Computed values

Compound	Space group	System	Functional	Remark	Surface energy γ [J/m²]
TiGeSi	Imm2, no. 44	(010) surface plane, 7.0 Å thin film	LDA	doubtful: it includes the strain energy of another functional's geometry	1.92
Sc<sub>2</sub>In<sub>2</sub>AlN<sub>5</sub>	Imm2, no. 44	(010) surface plane, 4.6 Å thin film	PET-MAD-S 1.6 (machine-learned potential)	-	1.04
ZrTiSi4	F222	(110) surface, 6.4 Å film	GGA-PBE	-	1.95
paratellurite (tellurium dioxide)	-	(001) surface plane, 5.6 Å thin film	GGA-PBE	doubtful: it includes the strain energy of another functional's geometry	0.95
orthorhombic ruthenium diboride	-	(100) surface plane, 8.5 Å thin film	MACE-MPA-0 (machine-learned potential)	-	2.39
VTaC2	P4/mmm	(110) surface, 8.7 Å film	LDA	doubtful: it includes the strain energy of another functional's geometry	1.81
In<sub>2</sub>GaSb<sub>2</sub>As	Imm2, no. 44	(010) surface plane, 13.3 Å thin film	r2SCAN+D4	doubtful: it includes the strain energy of another functional's geometry	0.56
NiRhCuAl	Pmm2, no. 25	(110) surface plane, 8.6 Å thin film	MACE-MPA-0 (machine-learned potential)	-	1.32
RhAl<sub>3</sub>	Pm-3m, no. 221	(111) surface plane, 13.3 Å thin film	WC	doubtful: it includes the strain energy of another functional's geometry	0.71
PbCdSSe	R3m, no. 160	(11-20) surface plane, 10.4 Å thin film	PET-MAD-S 1.6 (machine-learned potential)	-	0.31
NbNiAl<sub>2</sub>	I-4m2, no. 119	(100) surface plane, 3.8 Å thin film	PET-OMat-S (machine-learned potential)	-	1.63
lithium bismuthide (Li<sub>3</sub>Bi)	P6<sub>3</sub>/mmc, no. 194	(10-11) surface plane, 11.2 Å thin film	GGA-PBEsol	doubtful: it includes the strain energy of another functional's geometry	0.66
ZrMoN<sub>2</sub>	P-6m2, no. 187	(11-20) surface plane, 4.4 Å thin film	PET-OMat-S (machine-learned potential)	-	1.81
marcasite-type OsP2	Pnnm	(010) surface, 11.8 Å film	PET-OMAD-S (machine-learned potential)	-	2.04
hafnium titanate (HfTiO<sub>4</sub>)	C2/m, no. 12	(100) surface plane, 5.1 Å thin film	GGA-PBE	-	0.93
InGaAsSb	R3m, no. 160	(11-20) surface plane, 4.4 Å thin film	PET-MAD-S 1.6+D3(BJ) (machine-learned potential)	-	0.58
HfSnO<sub>4</sub>	Cmmm, no. 65	(010) surface plane, 6.8 Å thin film	SevenNet-0+D3(BJ) (machine-learned potential)	-	1.21
CrB-type BaPb	Cmcm, no. 63	(001) surface plane, 7.2 Å thin film	GGA-PBEsol	-	0.55
PdNiSn<sub>2</sub>	Pmn2<sub>1</sub>, no. 31	(100) surface plane, 5.8 Å thin film	PET-OMat-S (machine-learned potential)	-	0.97
In<sub>3</sub>AsSb<sub>2</sub>	P-3m1, no. 164	(10-10) surface plane, 3.5 Å thin film	r²SCAN	doubtful: it includes the strain energy of another functional's geometry	0.45
vacancy-ordered double perovskite rubidium hexabromostannate	-	(111) surface plane, 6.1 Å thin film	r²SCAN	-	0.07
CuSn<sub>4</sub>	Ccce, no. 68	(110) surface plane, 8.3 Å thin film	PBE+D3	doubtful: it includes the strain energy of another functional's geometry	0.67
D022 TaAl3	I4/mmm	(100) surface, 7.7 Å film	PET-OMat-S (machine-learned potential)	-	1.95
Ga<sub>2</sub>AsSb	P3m1, no. 156	(11-20) surface plane, 6.3 Å thin film	r2SCAN+D3(BJ)-ATM	-	0.63
MgZnO<sub>2</sub>	Pmc2<sub>1</sub>, no. 26	(010) surface plane, 11.2 Å thin film	MACE-MPA-0+D3(BJ) (machine-learned potential)	-	1.56
Ga<sub>2</sub>NAs	P3m1, no. 156	(11-20) surface plane, 5.4 Å thin film	PET-MAD-S 1.6 (machine-learned potential)	-	0.39
θ-Al<sub>2</sub>Cu	-	(100) surface plane, 11.9 Å thin film	LDA	-	1.62
cubic cadmium(II) sulfide	F-43m, no. 216	(110) surface plane, 6.2 Å thin film	LDA	doubtful: it includes the strain energy of another functional's geometry	0.56
Zn<sub>3</sub>SeTe<sub>2</sub>	P3m1, no. 156	(11-20) surface plane, 8.5 Å thin film	PBEsol+D3	-	0.49
SnSiO<sub>4</sub>	C222<sub>1</sub>, no. 20	(110) surface plane, 5.3 Å thin film	SevenNet-l3i5+D3(BJ) (machine-learned potential)	-	0.41
PtNiSi2	Pmn21	(100) surface, 3.5 Å film	PET-OMat-S (machine-learned potential)	-	1.43
Hf<sub>6</sub>C<sub>5</sub>	C2/m, no. 12	(110) surface plane, 9.4 Å thin film	GGA-PBEsol	doubtful: it includes the strain energy of another functional's geometry	3.04